crystal, symmetry, case, experiment, theory, remark, calculated band gap [eV]
ordered LaIn0.25Ga0.75(11-20) surface, No. 166, 8.0 Å thick, -, HSE12s, -, 0.00
Cs2LiSb, Cmcm, "(010) surface, 17.5 Å film", -, HISS, -, 0.83
CoNi(11-20) surface, No. 187, 6.1 Å thick, -, DFT-LDA, -, 0.00
Cs2LiFeCl6, -, "(110)-cut slab, thickness: approx. 14 Å", -, HISS, not the ground state, 3.41
Sr4CuNi3Ge2Si2, No. 42, -, -, r2SCAN meta-GGA, -, 0.00
pentamagnesium digallide(001) surface, No. 15, 6.8 Å thick, -, HSE06 hybrid DFT, -, 0.00
PtPd8Sn2, No. 71, -, -, DFT (PBEsol), -, 0.00
Ba5As2(001) surface, No. 15, 8.6 Å thick, -, DFT (PBEsol), -, 0.00
Hf2PdCu2, P4/mbm, "(100) surface, 13.6 Å film", -, vdW-DF-C09, -, 0.00
MgPd8(100) surface, No. 139, 4.1 Å thick, -, HSE06 hybrid DFT, -, 0.00
Mg2Ni4C(001) surface, No. 141, 5.6 Å thick, -, PBEsol+DMFT, -, 0.00
UFe2CSi, Cmcm, -, -, HSE06 hybrid DFT, -, 0.00
Ag2Cr2SiS6, C2/m, "(010) surface, 5.1 Å film", -, PBEsol+DMFT, not the ground state, 0.00
SrZnSb2, I4/mmm, "(100) surface, 8.7 Å film", -, HSE06 hybrid DFT, -, 0.23
Cu2SiSeTe2, Cmc21, "(010) surface, 10.5 Å film", -, HSEsol, -, 0.50
Ru4Ir(10-11) surface, No. 166, 6.9 Å thick, -, BEEF-vdW, -, 0.00
CuAl8, No. 139, -, -, HISS, -, 0.00
dhcp iron monohydride(11-20) surface, No. 194, 6.5 Å thick, -, HSE06 hybrid DFT, -, 0.00
CrB-type YGe(110) surface, -, 11.8 Å thick, "bulk YGe (Cmcm): band gap 0 eV (metallic, no gap)", HSE12s+SOC, -, 0.00
HfCu2In(110) surface, No. 225, 4.5 Å thick, -, r2SCAN meta-GGA, -, 0.00
Co2AlSi, No. 225, -, -, HSE06 hybrid DFT, -, 0.00
Pd2NiAu(10-10) surface, No. 166, 7.9 Å thick, -, HISS, -, 0.00
BaIrGa2(10-10) surface, No. 166, 12.3 Å thick, -, HISS, -, 0.00
LaYN2, No. 123, -, -, PBEsol+SOC, -, 0.00